PBEsol run on Cd2Hg2ZnTe5 [#119] finished: second-order elastic constant C44 = 21.59 GPa, νH = 0.340, polycrystalline longitudinal elastic wave velocity vl = 3.083 km s⁻¹, S-wave velocity of the polycrystalline material = 1.516 km s⁻¹, Debye temperature from elastic constants = 158.1 K
PET-OMat-S (machine-learned potential) run on In3Ga2N5 [#160] finished: second-order elastic constant C44 = 56.66 GPa, νH = 0.284, Vickers hardness (empirical model) = 10.09 GPa